First-principles data

Task: estimate the r2SCANh result for PbO-type FeSe.
Answer: computed bandgap 1.5 eV